Calculated properties

formula, symmetry, system, method, remark, result
monoclinic HfO2, P21/c, "Al on Hf's site next to S on O's site, charge 0, spin 1/2, on the O site with 3 Hf at a mean 2.08 Å, about C1 symmetry, nucleus: S with 1 Al at 2.25 Å, 1 O at 2.28 Å and 3 Hf at 2.56 to 3.02 Å, part of the defect and with the most spin", HSE06, this charge is never the stable one, ³³S nuclear quadrupole coupling constant -31.6 MHz; asymmetry parameter η 0.29; atomic spin population (Voronoi partitioning) 0.477 electrons; Ns↑ − Ns↓ in the atom's PAW sphere 0.017 electrons; p-projected spin magnetization within the atom's PAW sphere 0.299 electrons; d-projected spin magnetization within the atom's PAW sphere 0.008 electrons
4H-silicon carbide, -, "sulfur replacing carbon (S_C), 4H polytype, charge +1, spin 1/2, on the hexagonal site of C, about Cs symmetry, nucleus: S with 4 Si at 2.18 to 2.31 Å, part of the defect, 2.31 Å from the atom with the most spin", r2SCAN on HSE06 geometries, -, ³³S nuclear quadrupole coupling constant 5.03 MHz; atomic spin population (Voronoi partitioning) 0.024 electrons